Q: What does PBEsol give for Ni9ZnSn2 (space group P4/mmm)?
A: The electronic DOS in a window of about ±0.4 eV centered on the Fermi energy is 1.056 states/eV per atom, the spin polarization near E_F is -19.96 %, the isotropic shear modulus μ (Hill approximation) is 81.52 GPa, the VRH Young's modulus is 214.3 GPa, the C11 is 266.3 GPa and the C12 is 152.7 GPa.

Q: What does PBEsol give for CoMn2TiO6 (space group R3) (remark: doubtful: differences from other cells or methods may come from unequal k-meshes, smearings or other settings)?
A: The isotropic shear modulus μ (Hill approximation) is 30.11 GPa, the VRH Young's modulus is 83.83 GPa, the C11 is 200.1 GPa, the C12 is 70.52 GPa, the C13 is 91.72 GPa and the C33 is 275.5 GPa.

Q: What does r2SCAN give for BiInS3 (space group Cmc21) (remark: doubtful: it includes the strain energy of another functional's geometry)?
A: The formation enthalpy is -0.57 eV per atom.

Task: estimate the PBEsol+D3 result for In2CS (space group I-42d).
Answer: direction-averaged hole mass m_h (harmonic mean) 0.189 m_0, isotropic shear modulus μ (Hill approximation) 36.45 GPa, VRH Young's modulus 95.72 GPa, C11 117.3 GPa and C12 69.73 GPa